| Formula | Space group | Case | Theory | Remark | Magnetic moment [μB per atom] | experiment |
|---|---|---|---|---|---|---|
| L12 CrPd₃ | Pm3̄m, No. 221 | - | r²SCAN+rVV10 | - | 0.00 | - |
| orthorhombic FeLuSi | Cmcm, No. 63 | - | LDA | - | 0.23 | - |
| tetragonal C₄CoHgN₄Se₄ | I4̄, No. 82 | - | TASK | - | 0.21 | - |
| tetragonal In₂Mn | P4/mmm, No. 123 | - | optPBE-vdW | - | 0.75 | - |
| monoclinic O₈V₃Zr | Cm, No. 8 | - | HSE06 | - | 0.25 | - |
| MnPt3O8 | R-3m | - | LDA+U | - | 0.25 | - |
| tetragonal CrO | P4₂/mmc, No. 131 | under biaxial strain of -0.8% in the (001) plane | PBEsol | - | 0.00 | - |
| tetragonal Fe₃NbTa₂ | P4/mmm, No. 123 | - | PBEsol+SOC | - | 0.45 | - |
| orthorhombic FeLaO₃ | Imma, No. 74 | - | PBEsol | - | 0.57 | FeLaO3 (orthorhombic perovskite, Pnma): saturation moment per atom = 0.0088 μB (single crystal, in a saturating field, weak ferromagnetic moment of canted antiferromagnet) |
| FeCo2PtNi4 | Pmmm | - | r2SCAN | - | 1.27 | - |
| orthorhombic La₂Mn₂O₅ | Pbam, No. 55 | same cell size and shape as La₂Cu₂O₅ | HSE06 | - | 0.89 | - |
| hexagonal Fe₃HoZn₂ | P6/mmm, No. 191 | - | PBEsol+SOC | - | 1.48 | - |
| orthorhombic CrPt₂ | Cmcm, No. 63 | - | PBEsol | - | 0.78 | - |
| PdCo3 | P63/mmc | spins parallel | PBEsol | - | 1.41 | - |
| orthorhombic Ag₂Mo | Immm, No. 71 | - | LDA | doubtful | 0.24 | - |
| double perovskite La₂LiO₆Ru | - | under biaxial strain of -2.4% in the (001) plane | HSE06 | - | 0.30 | - |